Ca5Ge2As6 in Pbam
functional: DFT (r2SCAN)
field gradient Vzz (Ge): -2.81 ×10²¹ V/m²
field gradient's asymmetry (Ge): 0.82
quadrupole coupling size (Ge): 13.3 MHz
highest NQR line (Ge): 2.10 MHz

Rh6BaB4 in P6/mmm
functional: DFT (r2SCAN)
volume: 14.4 Å³/atom

Ga5Ag3Mg4 in P-1
functional: DFT (r2SCAN)
resistivity times mean free path along worst axis: 19.9 ×10⁻¹⁶ Ω m²

SnSc3S6 in R-3
functional: DFT (r2SCAN)
bulk modulus: 72 GPa

B2Cl4 in Pbca
functional: r²SCAN+rVV10
electron mass (along b): 0.77 m_e
electron mass (along a): 2.5 m_e
electron mass (along c): 4.5 m_e

TiAg2I6O18 in R-3
functional: DFT (r2SCAN)
elastic constant (C15): 10.8 GPa

ordered Ba0.5Sr0.5O in R-3m
functional: r²SCAN shifted to the HSE06 gap
refractive index at long wavelengths: 1.88
electronic permittivity: 3.55
refractive index at 589 nm: 1.92
birefringence at long wavelengths: 0.001
birefringence at 589 nm: 0.002
Abbe number: 30

Rh4Mn3Ta in P4/mmm
functional: DFT (r2SCAN)
bulk modulus: 197 GPa

Rh4Y3As4 in Immm
functional: DFT (r2SCAN)
electrons per atom (filled shells, Y 4d): 2.2
electrons per atom (filled shells, Rh 4d): 8.3
band centre from the Fermi level (filled shells, Rh 4d): -2.68 eV
electrons per atom (filled shells, As 4s): 1.5
band centre from the Fermi level (filled shells, As 4s): -11.97 eV
electrons per atom (filled shells, As 4p): 3.6

Mg23Y6Se in Fm-3m
functional: DFT (r2SCAN)
shear modulus: 24.2 GPa
Young's modulus: 61.7 GPa
Poisson ratio: 0.27
density: 2.68 g/cm³
hydrostatic bulk modulus: 45.4 GPa
universal anisotropy index: 1.5

NiFe4W in F-43m
functional: DFT (r2SCAN)
net magnetic moment: 1.29 μB/atom

Fe3Ni in P4/mmm
functional: DFT (r2SCAN)
interband ε2 (0.5 eV): 38
interband ε2 (0.75 eV): 38
interband ε2 (1 eV): 39
interband ε2 (1.25 eV): 24
interband ε2 (1.5 eV): 22
interband ε2 (2 eV): 16